Simulation summary

| crystal | space group | functional | remark | density [g/cc] |
|---|---|---|---|---|
| Sn2(PO4)2(SO4) | Cc, no. 9 | r2SCAN | - | 3.68 |
| BaAg2Sb2 | I4/mmm, no. 139 | r²SCAN+rVV10 | - | 7.28 |
| IrPd2Al2 | Cmmm, no. 65 | r2SCAN | elastically unstable | 10.6 |
| AgP2O6 | Cmcm, no. 63 | r2SCAN | - | 3.89 |